{"compound": "gaseous SnH3(tBu)", "system": "name: (tert-butyl)trihydridotin", "method": "ωB97X-D3(BJ)", "distance between the central Sn atom and a coordinating H atom [Å]": 1.709, "distance between the central Sn atom and a coordinating C atom [Å]": 2.149, "angle subtended at Sn by C and H [degrees]": 110, "angle H-Sn-H [degrees]": 109}
{"compound": "gaseous SnH(NMe2)⁻", "system": "doublet, anion of: (dimethylamido)hydridotin", "method": "ωB97X-D3(BJ)", "distance between the central Sn atom and a coordinating H atom [Å]": 1.799, "d(Sn–N) [Å]": 2.124, "angle subtended at Sn by H and N [degrees]": 92}
{"compound": "gaseous SnH(OMe)2⁻", "system": "singlet, anion of: hydridodimethoxotin", "method": "ωB97X-D3(BJ)", "distance between the central Sn atom and a coordinating H atom [Å]": 1.826, "distance between the central Sn atom and a coordinating O atom [Å]": 2.063, "smallest H–Sn–O bond angle [degrees]": 91, "largest hydrogen–tin–oxygen bond angle [degrees]": 92, "angle O-Sn-O [degrees]": 99}
{"compound": "gaseous SnH2(SiH3)⁺", "system": "singlet, cation of: dihydrido(silyl)tin", "method": "ωB97X-D3(BJ)", "distance between the central Sn atom and a coordinating H atom [Å]": 1.691, "d(Sn–Si) [Å]": 2.560, "angle H-Sn-H [degrees]": 111, "smallest H–Sn–Si bond angle [degrees]": 124, "largest hydrogen–tin–silicon bond angle [degrees]": 125}
{"compound": "gaseous SnH2(NH2)⁺", "system": "singlet, cation of: amidodihydridotin", "method": "ωB97X-D3(BJ)", "distance between the central Sn atom and a coordinating H atom [Å]": 1.671, "d(Sn–N) [Å]": 1.918, "angle H-Sn-H [degrees]": 129, "angle subtended at Sn by H and N [degrees]": 116}
{"compound": "gaseous SnH3", "method": "PBE0-D3(BJ)", "Sn-H bond length (central atom to ligand) [Å]": 1.716, "IAO atomic charge at the Sn center [e]": 0.38, "net atomic charge of the central tin atom by Bader partitioning [e]": 1.01}
{"compound": "gaseous SnH(NMe2)3", "method": "PBE0-D3(BJ)", "Sn-H bond length (central atom to ligand) [Å]": 1.714, "shortest Sn-N bond in the coordination sphere of the central atom [Å]": 2.014, "upper end of the range of central Sn to ligand N distances [Å]": 2.024, "IAO atomic charge at the Sn center [e]": 1.28, "net atomic charge of the central tin atom by Bader partitioning [e]": 1.99}
{"compound": "gaseous SnH2Et2⁻", "system": "doublet, anion of: diethyldihydridotin", "method": "ωB97X-D3(BJ)", "remark": "the ion is at best metastable", "distance between the central Sn atom and a coordinating H atom [Å]": 1.903, "distance between the central Sn atom and a coordinating C atom [Å]": 2.203, "angle C-Sn-C [degrees]": 100, "smallest C–Sn–H bond angle [degrees]": 93, "largest carbon–tin–hydrogen bond angle [degrees]": 94, "angle H-Sn-H [degrees]": 169}
{"compound": "gaseous SnH2(CO)⁺", "system": "doublet, cation of: carbonyldihydridotin", "method": "ωB97X-D3(BJ)", "distance between the central Sn atom and a coordinating H atom [Å]": 1.700, "d(Sn–C) [Å]": 2.401, "angle subtended at Sn by C and H [degrees]": 94, "angle H-Sn-H [degrees]": 121}
{"compound": "gaseous SnHF", "system": "name: fluorohydridotin", "method": "ωB97X-D3(BJ)", "d(Sn–H) [Å]": 1.774, "d(Sn–F) [Å]": 1.947, "angle subtended at Sn by F and H [degrees]": 93}
{"compound": "gaseous SnH3(nPr)", "method": "PBE0-D3(BJ)", "Sn-H bond length (central atom to ligand) [Å]": 1.712, "Sn-C bond length (central atom to ligand) [Å]": 2.149, "IAO atomic charge at the Sn center [e]": 0.68, "net atomic charge of the central tin atom by Bader partitioning [e]": 1.42}
{"compound": "gaseous SnHEt⁺", "system": "doublet, cation of: ethylhydridotin", "method": "ωB97X-D3(BJ)", "distance between the central Sn atom and a coordinating H atom [Å]": 1.728, "distance between the central Sn atom and a coordinating C atom [Å]": 2.176, "angle subtended at Sn by C and H [degrees]": 113}
{"compound": "gaseous SnH2(NHMe2)", "system": "name: (dimethylamine)dihydridotin", "method": "ωB97X-D3(BJ)", "distance between the central Sn atom and a coordinating H atom [Å]": 1.775, "d(Sn–N) [Å]": 2.341, "angle H-Sn-H [degrees]": 93, "angle subtended at Sn by H and N [degrees]": 85}
{"compound": "gaseous SnH3I", "method": "PBE0-D3(BJ)", "Sn-H bond length (central atom to ligand) [Å]": 1.702, "Sn-I bond length (central atom to ligand) [Å]": 2.686, "IAO atomic charge at the Sn center [e]": 0.63, "net atomic charge of the central tin atom by Bader partitioning [e]": 1.40}
{"compound": "gaseous SnH2(NMe3)", "system": "name: dihydrido(trimethylamine)tin", "method": "ωB97X-D3(BJ)", "distance between the central Sn atom and a coordinating H atom [Å]": 1.774, "d(Sn–N) [Å]": 2.357, "angle H-Sn-H [degrees]": 93, "angle subtended at Sn by H and N [degrees]": 86}
{"compound": "gaseous SnH3(iBu)", "method": "PBE0-D3(BJ)", "Sn-H bond length (central atom to ligand) [Å]": 1.712, "Sn-C bond length (central atom to ligand) [Å]": 2.154, "IAO atomic charge at the Sn center [e]": 0.67, "net atomic charge of the central tin atom by Bader partitioning [e]": 1.42}
{"compound": "gaseous SnHI3", "method": "PBE0-D3(BJ)", "Sn-H bond length (central atom to ligand) [Å]": 1.703, "Sn-I bond length (central atom to ligand) [Å]": 2.668, "IAO atomic charge at the Sn center [e]": 0.66, "net atomic charge of the central tin atom by Bader partitioning [e]": 1.37}
{"compound": "gaseous SnH⁻", "system": "triplet, anion of: tin monohydride", "method": "ωB97X-D3(BJ)", "d(Sn–H) [Å]": 1.801}
{"compound": "gaseous SnH2(vinyl)⁺", "system": "singlet, cation of: dihydrido(vinyl)tin", "method": "ωB97X-D3(BJ)", "distance between the central Sn atom and a coordinating H atom [Å]": 1.681, "distance between the central Sn atom and a coordinating C atom [Å]": 2.052, "smallest C–Sn–H bond angle [degrees]": 117, "largest carbon–tin–hydrogen bond angle [degrees]": 124, "angle H-Sn-H [degrees]": 119}
{"compound": "gaseous SnH2Br⁺", "system": "singlet, cation of: bromodihydridotin", "method": "ωB97X-D3(BJ)", "distance between the central Sn atom and a coordinating H atom [Å]": 1.677, "d(Sn–Br) [Å]": 2.358, "smallest Br–Sn–H bond angle [degrees]": 116, "largest bromine–tin–hydrogen bond angle [degrees]": 117, "angle H-Sn-H [degrees]": 127}
{"compound": "gaseous SnH3(NHMe)⁺", "system": "doublet, cation of: trihydrido(methylamido)tin", "method": "ωB97X-D3(BJ)", "distance between the central Sn atom and a coordinating H atom [Å]": 1.681, "d(Sn–N) [Å]": 2.182, "smallest angle subtended at tin by two bonded hydrogen atoms [degrees]": 117, "θ_max(H–Sn–H) [degrees]": 118, "smallest H–Sn–N bond angle [degrees]": 98, "largest hydrogen–tin–nitrogen bond angle [degrees]": 100}
{"compound": "gaseous SnH2(OMe)2", "system": "name: dihydridodimethoxotin", "method": "ωB97X-D3(BJ)", "distance between the central Sn atom and a coordinating H atom [Å]": 1.697, "distance between the central Sn atom and a coordinating O atom [Å]": 1.957, "angle H-Sn-H [degrees]": 119, "smallest H–Sn–O bond angle [degrees]": 105, "largest hydrogen–tin–oxygen bond angle [degrees]": 111, "angle O-Sn-O [degrees]": 106}
{"compound": "gaseous SnH2(NMe2)2⁺", "system": "doublet, cation of: bis(dimethylamido)dihydridotin", "method": "ωB97X-D3(BJ)", "distance between the central Sn atom and a coordinating H atom [Å]": 1.685, "shortest Sn–N bond length (central atom to ligand) [Å]": 1.952, "longest Sn–N distance from the central atom to a ligand [Å]": 2.205, "angle H-Sn-H [degrees]": 122, "smallest H–Sn–N bond angle [degrees]": 98, "largest hydrogen–tin–nitrogen bond angle [degrees]": 115}
{"compound": "gaseous SnH3(SH)", "system": "name: trihydrido(sulfanyl)tin", "method": "ωB97X-D3(BJ)", "distance between the central Sn atom and a coordinating H atom [Å]": 1.700, "d(Sn–S) [Å]": 2.388, "smallest angle subtended at tin by two bonded hydrogen atoms [degrees]": 110, "θ_max(H–Sn–H) [degrees]": 111, "smallest H–Sn–S bond angle [degrees]": 105, "largest hydrogen–tin–sulfur bond angle [degrees]": 109}
{"compound": "gaseous SnH(OH)2⁻", "system": "singlet, anion of: hydridodihydroxotin", "method": "ωB97X-D3(BJ)", "distance between the central Sn atom and a coordinating H atom [Å]": 1.836, "distance between the central Sn atom and a coordinating O atom [Å]": 2.073, "angle subtended at Sn by H and O [degrees]": 92, "angle O-Sn-O [degrees]": 99}
{"compound": "gaseous SnH2(NH3)⁺", "system": "doublet, cation of: amminedihydridotin", "method": "ωB97X-D3(BJ)", "distance between the central Sn atom and a coordinating H atom [Å]": 1.702, "d(Sn–N) [Å]": 2.251, "angle H-Sn-H [degrees]": 118, "angle subtended at Sn by H and N [degrees]": 97}